Calculated properties

tetragonal barium titanate in P4mm, #99, Bi substitutional on Ti (BiTi) by r2SCAN (remark: the perfect host is probably unstable at 0 K) -> Bader charge of the Bi atom in charge state +1 2.64 e, Bader charge of the Bi atom in charge state -1 1.98 e